Within r2SCAN's bands fitted to HSE06's (with spin-orbit coupling), CuO3Ta (C2/m) is found to have an E_g of the adopted band structure in HSE06 with spin-orbit interaction of 2.91 eV. Within r2SCAN+rVV10, Sb3Sn3Ti10 (P-62m) is found to have a bulk modulus B_0 of 118 GPa.